Simulation summary

With r2SCAN, from the optical spectrum, we obtain for Sc2BiSb (R-3m, #166) a conduction-electron plasma energy of 2.58 eV. Calculations on SrHg(SCN)4 (I222) with DFT-r2SCAN yield a mean atomic volume of 22 Å³ per atom. With DFT-r2SCAN, we obtain for CaBe2P2 (P-3m1, #164) a computed Kane energy parameter of the lowest vertical band-to-band transition of 0.71 eV. With DFT-r2SCAN, we obtain for Ru2B3 (R-3m, #166) a volumetric mass density of 8.32 g/cm³, an energy of cohesion of 6.50 eV atom⁻¹ and a DOS at EF of 0.249 per eV per atom. When Ru2B3 (hexagonal, P63/mmc) is measured, the density is 8.32 g/cm³ (theoretical density).